First-principles data

r²SCAN with HSE06 band edges run on Sn contact on ZnS(110) (remark: this method failed a lab check: a barrier's change between two contacts on one III–V crystal; this method failed a lab check: a barrier's change between two nitrides or other such compounds on Si or Ge) finished: Schottky barrier Φ_n = 1.39 eV, Schottky barrier Φ_p = 1.96 eV